DFT results

Within r²SCAN, the (110) surface plane of Ta8Ni in I4/mmm, tetragonal (d_slab = 20.2 Å) is found to have a surface energy σ of 2.8 J m⁻².
The (100) surface of Cd2ZnSeTe2 in Cmc21 (13.2 Å film) was studied in HSE06, where its avg. NN distance rNN equals 2.617 angstrom, its separation of the film's two opposite outermost atomic planes equals 11.33 angstrom and its closest atom–atom distance equals 2.514 angstrom.
NiCu2Al in I4/mmm was studied in PET-OMAD-S (machine-learned potential), where its atomic volume equals 12 A^3/atom.
Sr_{La}⁰ (site 2 of 4) in Sr3La4O9 in R3, rhombohedral (32-atom supercell, elemental reference states) was studied in r²SCAN, where its formation energy equals 3.9 eV.
Within HISS, the (010) surface plane of TcP3 in Pnma, orthorhombic (d_slab = 7.7 Å) is found to have a workfunction of 4.7 eV.
Within r²SCAN, the (110) surface plane of Fe5Pt4Ni in Pmmm, orthorhombic (d_slab = 8.6 Å) is found to have a workfunction of 5.0 eV.
BeZn3Te3S in R3m was studied in GGA-PBEsol, where its calculated E_gap equals 1.2 eV.
Pd2AuSn4 in C2/m, monoclinic was studied in SG4, where its density of states within about 0.2 eV of the Fermi energy equals 0.371 states/eV per atom.